Formula, Symmetry, Case, Method, Remark, Result
trigonal ordered Mg0.5Cd0.5Sn2O3, "P3m1, No. 156", -, revPBE, -, harmonic average of the effective mass of holes over crystal directions 1.735 mₑ
Ba2LaSbO6, R-3, -, DFT-r2SCAN, -, harmonic average of the effective mass of holes over crystal directions 7.275 mₑ
tetragonal LaIrP, "I4_1md, No. 109", (110) in-plane biaxial strain of -2.25%, PET-OMAD-S (machine-learned potential), without LO-TO splitting, highest optical phonon frequency at Γ 370 cm-1
tetragonal Nb4CrN5, "I4/mmm, No. 139", -, PET-OMat-S (machine-learned potential), not the ground state, V/N 10.7 Å^3/atom
hexagonal InNbC2, "P6_3mc, No. 186", -, RPBE, -, V/N 16.0 Å^3/atom
Hf4ZrN5, R-3m, +3% biaxial strain in the (010) plane, PET-OMAD-S (machine-learned potential), -, energy difference ΔE with respect to the unstrained lattice 29.37 meV/atom; mean in-plane stress (negative in compression) 13.02 GPa
rhombohedral ordered Ge0.125Si0.875, "R3, No. 146", (0001) in-plane biaxial strain of +1.6%, optB88-vdW, doubtful, average DOS within approximately ±0.2 eV of the Fermi level 0.093 states/eV per atom
monoclinic ordered In0.5Ga0.5P0.5As0.5, "Pm, No. 6", (100) in-plane biaxial strain of +1.2%, DFT-PBEsol, -, V/N 24.2 Å^3/atom
trigonal TiCrN2, "P-3m1, No. 164", (0001) in-plane biaxial strain of +1%, DFT-PBE, -, average DOS within approximately ±0.4 eV of the Fermi level 0.513 states/eV per atom; spin polarisation in the vicinity of the Fermi level 28.04 %; max. atomic spin moment m_s 2.473 μ_B
rhombohedral CaZnPI, "R3m, No. 160", -, PW91+U, -, V/N 28.4 Å^3/atom
cubic Ti2Si, "Fd-3m, No. 227", -, DFT (LDA), -, V/N 16.3 Å^3/atom
rhombohedral ordered MnZr0.5Ti0.5O3, "R3, No. 146", -, DFT (LDA), -, harmonic average of the effective mass of holes over crystal directions 3.227 mₑ; max. atomic spin moment m_s 3.988 μ_B